Calculated properties

## Mg2SiSe4 in #121
r2SCAN+rVV10 results
incompressibility: 34 GPa